Calculated properties

We ran vdW-DF-C09 on a slab model of the (110) surface of IrNiCuAl (≈8 Å thick, Al → Pt substitution at the outermost Al sites) and found that its DOS within ~0.2 eV of EF is 1.081 states/eV per atom.
When the (11-20) surface of SrLaAg2Ge2 (P-3m1) (4.5 Å film) is calculated with r2SCAN+SOC (remark: doubtful), the DOS within ~0.2 eV of EF is 0.764 states/eV per atom.
When Ag2CuIn4 (C2/m) is calculated with LDA, the DOS within ~0.2 eV of EF is 0.381 states/eV per atom.
We ran LDA on the orthorhombic VIr (100) surface (d_slab = 11.5 Å) and found that its DOS within ~0.2 eV of EF is 1.146 states/eV per atom.
When Rh2ZnIn2 (P4/mbm, tetragonal) is calculated with r2SCAN, the DOS within ~0.2 eV of EF is 0.387 states/eV per atom.
When the Zr4PtCu (110) surface (P4/mmm, tetragonal) (d_slab = 7.0 Å) is calculated with r2SCAN, the DOS within ~0.2 eV of EF is 1.217 states/eV per atom.
We ran HSE06 on CaPtSn (P-62m, hexagonal) and found that its DOS within ~0.2 eV of EF is 0.320 states/eV per atom.
We ran PBEsol on the rock-salt UAs (001) surface (d_slab = 8.5 Å) and found that its DOS within ~0.2 eV of EF is 2.981 states/eV per atom, its spin polarization P close to the Fermi level is 79.81 % and its maximum atom-resolved spin moment is 1.970 Bohr magnetons.
When the NiCuAl (110) surface (I4mm, tetragonal) (d_slab = 8.2 Å) is calculated with r2SCAN, the DOS within ~0.2 eV of EF is 0.487 states/eV per atom.
We ran optB86b-vdW on the L12-ordered CoPt3 (111) surface (d_slab = 4.4 Å) and found that its DOS within ~0.2 eV of EF is 1.514 states/eV per atom, its spin polarization P close to the Fermi level is -44.79 % and its maximum atom-resolved spin moment is 2.076 Bohr magnetons.
We ran optPBE-vdW on the (11-20) surface of InBi (P-6m2) (15.4 Å film) and found that its DOS within ~0.2 eV of EF is 0.450 states/eV per atom.
We ran LDA (VWN) on D022 VPt3 and found that its DOS within ~0.2 eV of EF is 1.004 states/eV per atom, its average vF is 2.921 10⁵ m/s and its maximum atom-resolved spin moment is 0.000 Bohr magnetons. As measured, VPt3 (phase not stated) has an ordered moment of 1 μB (for V, 1.7 K, atomically ordered).
When the TiPt5 (100) surface (Cmmm, orthorhombic) (d_slab = 3.9 Å) is calculated with PBEsol, the DOS within ~0.2 eV of EF is 0.684 states/eV per atom.
We ran WC on the Ru2Si (001) surface (C2/m, monoclinic) (d_slab = 21.7 Å) and found that its DOS within ~0.2 eV of EF is 0.706 states/eV per atom.
When a (110) film of SrCaAg2 (about 11 Å thick, with Y for the outermost Ca) is calculated with PBEsol (remark: doubtful), the DOS within ~0.2 eV of EF is 0.827 states/eV per atom.
We ran LDA on the Ta3Mo5 (100) surface (I4mm, tetragonal) (d_slab = 11.2 Å) and found that its DOS within ~0.2 eV of EF is 0.712 states/eV per atom.
When the (100) surface of Zr2Si (I4/mmm) (9.7 Å film) is calculated with LDA, the DOS within ~0.2 eV of EF is 0.998 states/eV per atom.
When the Mg5Ga4Al4 (100) surface (I4/m, tetragonal) (d_slab = 7.7 Å) is calculated with LDA (remark: doubtful), the DOS within ~0.2 eV of EF is 0.360 states/eV per atom.
We ran r2SCAN+SOC on the Ba2Ca3Ag2 (110) surface (C2/m, monoclinic) (d_slab = 8.4 Å) and found that its DOS within ~0.2 eV of EF is 0.964 states/eV per atom.
When the RuIr2Co (110) surface (P4/mmm, tetragonal) (d_slab = 7.5 Å) is calculated with optPBE-vdW, the DOS within ~0.2 eV of EF is 1.299 states/eV per atom, the spin polarization P close to the Fermi level is -14.01 % and the maximum atom-resolved spin moment is 1.364 Bohr magnetons.
When the (110) surface of PdAu2Sn4 (C2/m) (11.7 Å film) is calculated with BEEF-vdW, the DOS within ~0.2 eV of EF is 0.427 states/eV per atom.
We ran MS-B86bl on the Ir4Ni (10-11) surface (R-3m, rhombohedral) (d_slab = 9.3 Å) and found that its DOS within ~0.2 eV of EF is 1.356 states/eV per atom.
We ran r2SCAN+SOC on the Ti4Pd4Zn (001) surface (I4/mmm, tetragonal) (d_slab = 3.8 Å) and found that its DOS within ~0.2 eV of EF is 1.201 states/eV per atom.
When the Sc3GaO (110) surface (Cmcm, orthorhombic) (d_slab = 9.5 Å) is calculated with r2SCAN, the DOS within ~0.2 eV of EF is 0.845 states/eV per atom.
We ran PBEsol on a slab model of the (110) surface of La3Zn2Al (≈13 Å thick, Al → Cd substitution at the outermost Al sites) and found that its DOS within ~0.2 eV of EF is 0.793 states/eV per atom.
We ran vdW-DF2 on NbV2C2 (R-3m) and found that its DOS within ~0.2 eV of EF is 0.526 states/eV per atom.
When Co2Pd3Ni4 (C2/m, monoclinic) is calculated with LDA, the DOS within ~0.2 eV of EF is 1.195 states/eV per atom, the spin polarization P close to the Fermi level is -73.24 % and the maximum atom-resolved spin moment is 1.837 Bohr magnetons.
When the YNiGe2 (001) surface (Cmcm, orthorhombic) (d_slab = 8.3 Å) is calculated with PBEsol, the DOS within ~0.2 eV of EF is 0.483 states/eV per atom.
When the Ba2Cd (110) surface (I4/mmm, tetragonal) (d_slab = 14.8 Å) is calculated with r2SCAN, the DOS within ~0.2 eV of EF is 1.098 states/eV per atom.
We ran LDA on ScS (P63/mmc, hexagonal) and found that its DOS within ~0.2 eV of EF is 0.608 states/eV per atom and its average vF is 3.926 10⁵ m/s.
When the Ag8In (001) surface (I4/mmm, tetragonal) (d_slab = 4.1 Å) is calculated with HSEsol (remark: doubtful), the DOS within ~0.2 eV of EF is 0.287 states/eV per atom.
When CsCl-type ScAu is calculated with OFR2, the DOS within ~0.2 eV of EF is 0.667 states/eV per atom and the average vF is 5.667 10⁵ m/s.